compound & system & method & remark & initial-state In 1s binding-energy shift (relative to its element's mean in the defect-free film) [eV] & initial-state In 1s binding-energy shift (relative to the same atom without the defect) [eV] \\
\hline
amorphous oxide of In and Ga in the atomic ratio 2:1 & In atom (bonded to 7 O; to 6 O without the defect; 2.94 Å from the defect) at interstitial H (charge -1; as a hydroxyl; nearest metals In at 2.6 Å, In at 2.6 Å, Ga at 2.8 Å, Ga at 2.9 Å and In at 2.9 Å) & r2SCAN meta-GGA & not checked against measurements; a learned potential made the glass; it may ionize in a larger cell; metals trap two of the electrons, and in HSE06 such forms are almost never as stable as charge +1; includes a lasting rearrangement of the glass; without the cell's charged background, about 0.2 eV higher per unit of positive charge; with the core hole its sign may differ & -0.07 & 0.25 \\
amorphous In-Zn oxide (In:Zn = 5:1) & In atom (bonded to 6 O; 3.39 Å from the defect) at interstitial H (charge -1; as H on metal; nearest metals In at 1.8 Å, In at 1.9 Å, In at 2.1 Å, Zn at 3.1 Å and In at 3.4 Å) & r2SCAN meta-GGA & not checked against measurements; a learned potential made the glass; the structure isn't a minimum in HSE06; usually not the lowest form at this charge; without the cell's charged background, about 0.2 eV higher per unit of positive charge; with the core hole its sign may differ & -0.15 & -0.02 \\